Calculated properties

- FeMnO$_{6}$Sr$_{2}$ (space group P4/mmm, tetragonal): DFT-PBEsol lattice constant a 3.793 Å, lattice constant c 7.597 Å, density 5.804 g/cm³, mean distance to the nearest neighbour 2.052 Å, shortest distance from Mn to its first shell of neighbours 1.897 Å, longest distance from Mn to its first shell of neighbours 1.906 Å
- Ba$_{2}$O$_{6}$SnTi (space group P4/mmm, tetragonal), biaxially strained by -1.5% in the (110) plane: DFT-PBEsol lattice constant a 5.720 Å, lattice constant c 4.012 Å, density 6.800 g/cm³, mean distance to the nearest neighbour 2.149 Å, shortest distance from Sn to its first shell of neighbours 2.006 Å, longest distance from Sn to its first shell of neighbours 2.103 Å